DFT results

compound	case	functional	remark	average high-frequency dielectric constant ε_∞
polar orthorhombic (Pca21) HfO2 with La on 3.12% of the cation sites, Gd on 3.12% of the cation sites and compensating vacancies on 1.56% of the O sites	stress-free, one quasi-random Hf30LaGdO63 cell	r2SCAN+rVV10	not checked against measurements	4.71
t-Hf0.5Zr0.5O2:Be (P42/nmc) with 9.38% Be on the cation sublattice and 4.69% charge-compensating V_O on the O sublattice	stress-free, Zr15Hf14Be3O61 SQS supercell, one configuration	r2SCAN+rVV10	not checked against measurements; the tetragonal cell is distorted, and is tetragonal only on average	4.69
polar Pca2₁ phase of HfO2 with 12.5 cat.% Te	stress-free, Hf28Te4O64 SQS supercell, one configuration	HSE	not checked against measurements	4.65
Y-Ta co-doped m-Hf0.5Zr0.5O2 (P21/c), 6.25 cat% Y and 6.25 cat% Ta	stress-free, Hf14Zr14Y2Ta2O64 SQS supercell, one configuration	DFT-LDA	not checked against measurements	5.16